Simulation summary

tetragonal CsRbGeBr4 (space group I4mm), (110) biaxial strain, ε = +1% | GW (G0W0@r²SCAN) | calculated minimum direct band gap 2.280 eV
tetragonal V2Fe3Al (space group P4/mmm) | PBEsol+SOC | magnetic moment per atom 0.14 μB per atom
Ca6Mg2N (space group Fm-3m) | hybrid DFT (HSE06) | DOS near EF (about ±0.2 eV) 0.566 states/eV per atom
monoclinic Li2NaInI4 (space group P2/m) | DFT-PBEsol | static k value 16.3
monoclinic Fe2Sb2O7 (space group C2/m) | WC (remark: not the ground state) | magnetic moment per atom 0.75 μB per atom
orthorhombic Ga2AlB2N5 (space group Imm2) | MS-PBEl | me* 0.44 mₑ
BiInSb2S6 (space group Cm), at 8 GPa | rVV10 (remark: without LO-TO splitting) | highest Γ-point phonon frequency 307 cm⁻¹
pyrite-type SiN2, +1% axial strain in the [111] direction | hybrid DFT (HSE06) | calculated minimum direct band gap 7.261 eV